DFT results

Compound	Space group	Method	Result
MoIrZn2	P4mm	r2SCAN	average Bader volume of Mo 14.1 Å³; average Bader volume of Ir 17.4 Å³; average Bader volume of Zn 12.7 Å³
Cs3Ca2At2Cl5	I4/mmm	r2SCAN+rVV10	in-plane electron effective mass m*_ab 0.36 m_e; m_e* along c 0.48 m_e